Calculated properties

Crystal & Case & Method & Remark & Result \\
\hline
amorphous indium gallium zinc oxide with an atomic ratio of In:Ga:Zn = 4:1:1 & In atom (with a share of the trapped electrons; neighbours O at 2.16, 2.22, 2.25, 2.27 and 2.61 Å; nearest metal In at 2.73 Å; 5.83 Å from the defect) at an O vacancy holding one H (charge -1; as H on metal; the missing O was bonded to 3 In and 1 Zn; nearest metals Zn at 1.6 Å, In at 2.1 Å, In at 2.2 Å, In at 3.6 Å and In at 3.7 Å) & r2SCAN ΔSCF & not checked against measurements; a learned potential made the glass; it may ionize in a larger cell; metals trap two of the electrons, and in HSE06 such forms are almost never as stable as charge +1; includes a lasting rearrangement of the glass; without the cell's charged background, about 0.2 eV higher per unit of positive charge & XPS chemical shift ΔE$_{b}$ of the In 3d level relative to its mean in the defect-free film -0.15 eV \\
(0001) twin boundary in WC-type WC & - & DFT-r2SCAN & not checked against measurements & grain boundary formation energy 0.751 J/m2; V$_{xs}$/A -0.10 angstrom \\